Simulation summary

At the r²SCAN+rVV10 level, one Pt atom on free-standing single-layer h-BN with one missing B atom, under 6% biaxial tensile strain (remark: this method missed its lab check) shows an adsorption energy at the most stable site, relative to the isolated atom (positive = bound) of 7.58 eV, a saddle-point energy for permeation relative to the free atom of -7.19 eV, an energy relative to bulk Pt at its deepest site of -1.47 eV, an energy at the through-sheet saddle point with respect to bulk platinum of -1.08 eV, a ΔE at the most stable site, relative to an adatom on the defect-free sheet of -5.39 eV and a transition-state energy of through-layer migration, adatom on the pristine layer as reference of -5.00 eV.